First-principles data

r2SCAN+rVV10 run on low-cristobalite SiO₂(101) (single-silanol coverage: 4.9 nm⁻²), band of the C-H stretch of CH bonded to two C and O (2 modes per cell) at the reacting site after the step O-SiMe3* + [AlMe2(OiPr)]2 → O-Al2Me3(OiPr)2* + SiMe4 (earlier: SiMe3(NMe2) binds at O-H and loses NMe2 as HNMe2), 1.6 nm² cell (remark: such values missed their lab check in r2SCAN+rVV10; the product may have lower forms) finished: intensity-weighted mean harmonic frequency = 3015 1/cm, Morse estimate of the anharmonic vibrational wave number = 2884 1/cm, harmonic frequency ω of the deuterated analog (D for H) = 2220 1/cm